DFT results

[PET-OMat-S (machine-learned potential)] Co9YSi2 in I41/amd, tetragonal, Ni incorporated on the Co sublattice (Ni(Co)) (12-fold site), 1 in every 18 substituted: substitution energy = -0.24 eV
[vdW-DF] CdTlNaTe2 in C2/m, monoclinic, Bi incorporated on the Cd sublattice (Bi(Cd)), 1 in every 6 substituted (remark: doubtful: it includes the strain energy of another functional's geometry): substitution energy = 1.43 eV
[DFT (PBEsol)] TaBiBa2O6 in R-3, rhombohedral, Cr incorporated on the Bi sublattice (Cr(Bi)), 1 in every 4 substituted: substitution energy = -1.18 eV
[DFT (PBEsol)] InPd2Np2 in P4/mbm, tetragonal, Cd incorporated on the In sublattice (Cd(In)), 1 in every 6 substituted (remark: not the ground state): substitution energy = 0.51 eV
[SevenNet-0 (machine-learned potential)] MoCu2Se4 in I-42m, tetragonal, vanadium incorporated on the Mo sublattice, 1 in every 5 substituted (remark: doubtful: it includes the strain energy of another functional's geometry): substitution energy = -0.70 eV
[r2SCAN+rVV10] InScTe3 in Cc, monoclinic, Mn incorporated on the Sc sublattice (Mn(Sc)), 1 in every 6 substituted: substitution energy = 2.81 eV
[r2SCAN+rVV10] HgRb6S4 in P63mc, hexagonal, Br incorporated on the S sublattice (Br(S)) (8-fold site), 1 in every 16 substituted (remark: doubtful: it includes the strain energy of another functional's geometry): substitution energy = -0.16 eV
[r2SCAN+SOC] SnPd5P in P4/mmm, tetragonal, In incorporated on the Sn sublattice (In(Sn)), 1 in every 4 substituted: substitution energy = -0.43 eV